Calculations on Si5C4Ge [R3m] with LDA yield a lattice constant a of 3.039 Å, a lattice constant c of 44.31 Å, a density of 3.670 g/cm³ and a mean distance to the nearest neighbour of 1.930 Å. Calculations on Zn2AsBr [P3m1] (+3% biaxial strain parallel to (11-20)) with LDA yield a lattice constant a of 4.125 Å, a lattice constant c of 6.864 Å, a density of 4.813 g/cm³, a mean distance to the nearest neighbour of 2.408 Å, a shortest distance from Br to its first shell of neighbours of 2.602 Å and a longest distance from Br to its first shell of neighbours of 3.122 Å. With r²SCAN, we obtain for Hf3ZrO8 [Amm2] (-0.8% biaxial strain in the (100) plane) a lattice constant a of 3.596 Å, a lattice constant b of 7.082 Å, a lattice constant c of 10.29 Å, a density of 9.565 g/cm³, a mean distance to the nearest neighbour of 2.055 Å and a shortest distance from Hf to its first shell of neighbours of 2.047 Å. Calculations on CoAuSb4 [C2/m] with rev-vdW-DF2 yield a lattice constant a of 12.66 Å, a lattice constant b of 3.090 Å, a lattice constant c of 7.333 Å, a density of 8.993 g/cm³, a mean distance to the nearest neighbour of 2.784 Å and a β of the conventional cell of 107.0 °. With PBE+U, we obtain for Ag14Fe2O9 [P-3] a lattice constant a of 7.348 Å and a lattice constant c of 8.089 Å. Calculations on K2PdCl4 [P4/mmm] with r²SCAN yield a lattice constant a of 7.078 Å, a lattice constant c of 4.084 Å, a density of 2.649 g/cm³ and a mean distance to the nearest neighbour of 2.581 Å. In the lab, it shows a = 7.075, c = 4.112 Å (single crystal, X-ray diffraction) and a density of 2.67 g/cm³ (flotation). With GGA-PBEsol, we obtain for InNaO [P4/mmm] (+1% biaxial strain parallel to (001)) a lattice constant a of 3.380 Å, a lattice constant c of 4.437 Å, a density of 5.038 g/cm³, a mean distance to the nearest neighbour of 2.276 Å, a shortest distance from Na to its first shell of neighbours of 2.390 Å and a longest distance from Na to its first shell of neighbours of 2.390 Å. With PBE+U, we obtain for CrSb3Fe2O9 [C2/m] a lattice constant a of 18.09 Å, a lattice constant b of 7.711 Å, a lattice constant c of 5.783 Å and a β of the conventional cell of 107.3 °.